| crystal | space group | functional | formation energy from the elements [eV per atom] |
|---|---|---|---|
| AlCaGa<sub>2</sub>Pd | Imm2 | r2SCAN | -0.64 |
| BCoNY | P4/nmm | r2SCAN | -1.15 |
| C<sub>26</sub>H<sub>42</sub>Si<sub>2</sub> | P-1 | r²SCAN+rVV10 | -0.04 |
| CrGaNbO<sub>6</sub> | P4<sub>2</sub>nm | r²SCAN+U | -2.40 |
| CNa<sub>2</sub>O<sub>7</sub>PSc | P2<sub>1</sub>/m | r2SCAN | -2.52 |
| C<sub>10</sub>H<sub>20</sub>O<sub>4</sub> | P-1 | r²SCAN+rVV10 | -0.35 |
| In<sub>2</sub>PdSc | I4/mmm | r2SCAN | -0.62 |
| CoF<sub>12</sub>Sb<sub>2</sub> | P-1 | r²SCAN+U+rVV10 | -2.46 |
| ScMg5Pd4 | P4/mmm | r2SCAN | -0.57 |
| C10H8N2O6V2Zn | P-1 | r²SCAN+rVV10 | -0.73 |
| Ag<sub>2</sub>LaMg<sub>6</sub> | P4/mmm | r2SCAN | -0.14 |
| BaCaGa<sub>4</sub>Pt<sub>2</sub> | Amm2 | r2SCAN | -0.77 |
| Al<sub>3</sub>IrNiPdZr<sub>3</sub> | P-6 | r2SCAN | -0.85 |
| delta-Ga | R-3m | r2SCAN | 0.09 |
| PdVTe6 | P-1 | r²SCAN+rVV10 | -0.22 |
| PtSb<sub>2</sub>Ti<sub>6</sub> | P-62m | r2SCAN | -0.61 |
| RbHgF4 | C2/c | r2SCAN | -1.92 |
| BrCrS<sub>4</sub>Sb<sub>2</sub> | C2/m | r²SCAN+rVV10 | -0.61 |
| AgBaF<sub>6</sub>Pd | P1 | r2SCAN | -2.34 |
| F<sub>6</sub>Fr<sub>2</sub>Np | P-3m1 | r2SCAN | -3.59 |
| Ni<sub>5</sub>RhTe<sub>12</sub> | C2/m | r²SCAN+rVV10 | -0.27 |
| RbAsSeO6 | P312 | r2SCAN | -1.17 |
| C4H8AgBF4S2 | P-1 | r²SCAN+rVV10 | -0.88 |
| RbAg2PSe3S | Cm | r²SCAN+rVV10 | -0.49 |
| As<sub>2</sub>BaRh | Cmcm | r2SCAN | -0.92 |
| Mg<sub>6</sub>PdSn | P4/mmm | r2SCAN | -0.23 |
| Nb<sub>2</sub>O<sub>9</sub>Sr<sub>3</sub>Ti | P-3m1 | r²SCAN+U | -3.28 |
| Au<sub>3</sub>GeLa<sub>2</sub> | Pmm2 | r2SCAN | -0.90 |
| Tb<sub>2</sub>Te<sub>6</sub>Tl<sub>3</sub>Y | C2/m | r²SCAN+rVV10 | -1.24 |
| C10H22Cl4Cu2N2 | P21/c | r²SCAN+rVV10 | -0.32 |
| C<sub>8</sub>H<sub>5</sub>F<sub>6</sub>NO<sub>4</sub>S<sub>2</sub> | Fdd2 | r²SCAN+rVV10 | -0.75 |
| Cu<sub>3</sub>F<sub>12</sub>K<sub>2</sub>Sr | R-3m | r2SCAN | -2.49 |